Simulation summary

| Formula | System | Method | Length of the new Mg-F bond in the product [Å] |
|---|---|---|---|
| adsorbate-free MgO(100) | etch step *Mg + *OH + HF(g) → *Mg-F + H2O(g) (HF turning OH into H2O; once the site has reacted with 1 HF), in-plane cell area of 1.41 nm² | r2SCAN+rVV10 | 2.04 |